According to PBE, In2GaAlN4 (Cm, #8) has a V/N of 13.4 Å3/atom.